formula & space group & case & theory & result & experimental value \\
\hline
AlWCN & P3m1, trigonal & v$_{\mathrm{N}}^{×}$ defect, pure-element reservoirs, 36-atom supercell & DFT (PBE) & formation enthalpy 3.20 eV & - \\
InAlGaAs$_3$ & C222$_1$, orthorhombic & - & DFT (PBEsol) & V/N 24.4 Å^3/atom & - \\
ZrSiSe & P4/nmm, tetragonal & (1 0 0) face, film thickness 5.4 Å & DFT (PBEsol) & surface energy γ 1.83 J m⁻² & - \\
β-Si$_3$N$_4$ & P6$_3$/m, hexagonal & - & HSE06@PBE & calculated band gap 5.78 eV & Si3N4 (amorphous): band gap 5.0 eV (approximate value) \\